r2SCAN+SOC run on monoclinic Th4N4Cl3F (space group No. 8) (remark: doubtful: it includes the strain energy of another functional's geometry) finished: energy of mixing from ThNF and ThNCl in the R-3m structure = 22.18 meV/atom